At the PBEsol+DMFT level, TaFeNiAl [I-4m2] shows a largest lasting magnetic moment of any d shell in the paramagnetic regime of 0.664 Bohr magnetons, a maximum instantaneous local moment of a d shell of 1.778 Bohr magnetons and an effective mass enhancement of 1.677.